When strontium dioxide(100) (Immm) (18.9 Å film) is calculated with HISS, the ionization potential (IP) is 4.85 eV.
When InAlPSb(010) (Cc) (17.0 Å film) is calculated with TASK, the ionization potential (IP) is 5.17 eV.
When the (110) surface of Al2PAs (I-42d) (5.9 Å film) is calculated with HLE16, the ionization potential (IP) is 6.67 eV.
We ran r²SCAN+D4 on a neutral C-site vacancy (site 1 of 3) in a sheet of copper(II) tetracyanidoborate (19-atom cell) (remark: doubtful) and found that its ionization potential (IP) is 7.91 eV.
We ran TASK on Mg₂AgGaS₄(100) (I4̄2m) (8.5 Å film) and found that its ionization potential (IP) is 6.59 eV.
We ran GAM on K₂BaCd₂Te₄(010) (C2/m) (9.2 Å film) and found that its ionization potential (IP) is 3.74 eV.
When Na₂Li₂SrP₂(112̄0) (R3̄m) (8.8 Å film) is calculated with r²SCAN+D3(BJ)-ATM, the ionization potential (IP) is 3.57 eV.
We ran HSE06 on rock-salt strontium monosulfide(001) (Fm3̄m) (12.0 Å film) and found that its ionization potential (IP) is 5.15 eV.
We ran rVV10 on a sheet of Te2SeO7 (Pmn21) (2 layers) and found that its ionization potential (IP) is 8.30 eV.
We ran HSE06 on β-SrHN(010) (7.8 Å film) and found that its ionization potential (IP) is 3.58 eV.
We ran PBEsol on CsScGeBr₆(112̄0) (P312) (3.5 Å film) and found that its ionization potential (IP) is 6.16 eV.
When a film with its surfaces parallel to the (110) planes of RbK₄F₅ (about 11 Å thick ({321} on the underlying cubic axes), with Tl for the outermost K) is calculated with HISS, the ionization potential (IP) is 7.36 eV.
We ran PBEsol on NiYb(010) (Pnma) (5.8 Å film) and found that its ionization potential (IP) is 3.27 eV.
We ran r²SCAN+SOC on the (10-10) surface of Zn6S5Se (P31m) (17.2 Å film) and found that its ionization potential (IP) is 6.21 eV.
When the (100) surface of AcZnAsO (P4/nmm) (4.1 Å film) is calculated with mTASK, the ionization potential (IP) is 3.98 eV.
We ran r2SCAN on strontium monoxide(101̄1) (P6₃/mmc) (11.9 Å film) and found that its ionization potential (IP) is 4.58 eV.
We ran LDA+U on Al₂V₂O₇(001) (C2/c) (14.5 Å film) and found that its ionization potential (IP) is 5.29 eV.
We ran r²SCAN+rVV10 on a free-standing 2D crystal of Bi₃InSb₂Te₉ (remark: doubtful) and found that its ionization potential (IP) is 5.35 eV.
When MgBeSe₂(110) (I4̄2d) (8.0 Å film) is calculated with PBEsol, the ionization potential (IP) is 6.14 eV.
We ran LDA on the (100) surface of Cd3Zn2Se2Te3 (Imm2) (8.7 Å film) and found that its ionization potential (IP) is 5.45 eV.
When a free-standing 2D crystal of neptunyl difluoride (R3̄m) (1 layer) is calculated with rVV10+SOC, the ionization potential (IP) is 7.51 eV.
We ran LDA on HgZn₂S₃(112̄0) (P3m1) (5.8 Å film) and found that its ionization potential (IP) is 5.88 eV.
When GaAl₃PSb₃(112̄0) (R3m) (6.4 Å film) is calculated with r2SCAN, the ionization potential (IP) is 5.26 eV.
When K₂CdSiTe₄(100) (I4̄2m) (12.7 Å film) is calculated with EV93, the ionization potential (IP) is 4.99 eV.
We ran r2SCAN on BiIn₃S₆(010) (P2₁/m) (5.8 Å film) and found that its ionization potential (IP) is 5.73 eV.
We ran PBEsol+D3 on MgCdSSe(010) (Pmc2₁) (14.4 Å film) and found that its ionization potential (IP) is 6.02 eV.
We ran r²SCAN+D3(BJ) on a sheet of InSb3S6 (P21/m) (2 layers) (remark: doubtful: the cells may differ in a second way, such as a distortion that only some of them made, so their differences needn't come from the stated change) and found that its ionization potential (IP) is 5.49 eV.
When a free-standing 2D crystal of Ge₂O₃ is calculated with HSE06, the ionization potential (IP) is 6.62 eV.
We ran HISS+SOC on RuPS(100) (P2₁/c) (10.7 Å film) and found that its ionization potential (IP) is 5.83 eV.
We ran HSE03 on the (110) surface of Al2SiSe (I-42d) (4.0 Å film) and found that its ionization potential (IP) is 5.51 eV.
We ran PBEsol on Cu₂SiS₂Se(010) (Imm2) (16.5 Å film) and found that its ionization potential (IP) is 4.58 eV.
When ZrVS₄(010) (Pc) (12.0 Å film) is calculated with HSE06, the ionization potential (IP) is 6.24 eV.